Calculated properties

The (V_Si–Se_Si) defect complex in diamond cubic elemental silicon (charge +1, spin 1/2, about Cs symmetry, nucleus: Si with 4 Si at 2.35 to 2.36 Å, 5.92 Å from the atom with the most spin, mean of 2 alike) was studied in DD-PBE0 on HSE06 geometries (remark: the isotropic part lacks core polarization), where its isotropic ²⁹Si hyperfine coupling a equals -11.1 MHz and its axial ²⁹Si hyperfine coupling b (A∥ = a + 2b) equals -2.05 MHz.